Calculated properties

r²SCAN gives W₈O₂₃(O₂) (P1, No. 1) a volume of 13.1 Å³ per atom.
r²SCAN gives La₂ThTe₅ (Pnma, No. 62) a volume of 34.0 Å³ per atom.
r2SCAN+rVV10 gives Y₄O₄NI (P3̄m1, No. 164) a volume of 16.7 Å³ per atom.
r²SCAN predicts that LiSr2AlSb2Se (P2/m) has a volume of 28.8 Å³ per atom.
r2SCAN+U predicts that MnAl₃Cr₄O₁₂ (P1̄, No. 2) has a volume of 9.3 Å³ per atom.
r²SCAN gives Ba₃AgCdS₃F₃ (Pmm2, No. 25) a volume of 22.7 Å³ per atom.
r2SCAN+U+rVV10 gives Ba₃NiO₄ (R3̄, No. 148) a volume of 18.2 Å³ per atom.
r²SCAN gives Hf₅Ta₂C₆O₂ (P3̄m1, No. 164) a volume of 12.5 Å³ per atom.
r2SCAN+rVV10 predicts that K₂Sc₉Te₁₀ (P3̄m1, No. 164) has a volume of 28.3 Å³ per atom.
r²SCAN predicts that TlLuZnS₃ (Cmcm, No. 63) has a volume of 24.0 Å³ per atom.
r²SCAN gives Na2Ir3O8 (C2/m) a volume of 13.1 Å³ per atom.
r²SCAN gives CsScTa₂S₆ (P6₃/mcm, No. 193) a volume of 27.9 Å³ per atom.